Simulation summary

formula  symmetry  system  method  remark  result
corundum-type indium sesquioxide  R-3c  +2.25% shear strain between [1-100] and [11-20]  DFT (PBEsol)  doubtful  harmonic average of the effective mass of holes over crystal directions 1.579 m0
LuVPO  Pmma  -1% biaxial strain in the (100) plane  HSE06 hybrid DFT  -  net magnetic moment μ 0.00 Bohr magnetons per atom
BaTl₂Se₂O₈  R-3m  +1.8% shear strain between [0001] and [11-20]  DFT (PBEsol)  -  calculated band gap 3.34 eV
La₂CdS₄  Fd-3m  -  revTPSS  -  electron effective mass m* 0.25 m0